First-principles data

Task: estimate the r2SCAN result for Sc4Pt3Al16 [P4/mmm].
Answer: states at the Fermi level per eV per atom of its element (Sc 3d) 0.40, states at the Fermi level per eV per atom of its element (Pt 5d) 0.086 and states at the Fermi level per eV per atom of its element (Al 3p) 0.12

Q: What does r2SCAN give for Zn₃Ga [P2₁/m]?
A: The mean Bader charge (Zn) is 0.02 e and the mean Bader charge (Ga) is -0.06 e.

Q: What does r2SCAN+rVV10 shifted to the HSE06 gap give for Ga₂GeCl₈ [C2/m]?
A: The onset of direct absorption at 1 per μm is 4.81 eV, the theoretical onset above band gap is 0.24 eV, the onset of direct absorption at 10 per μm is 4.84 eV, the direct absorption at 589 nm is 0.00 per μm and the efficiency of an ideal solar cell 0.5 μm thick by direct absorption is 0.0 %.

Task: estimate the r2SCAN result for Co₆Ge₂B [Amm2].
Answer: electrons per atom (filled shells, B 2p) 2.8 and band centre from the Fermi level (filled shells, B 2p) -4.84 eV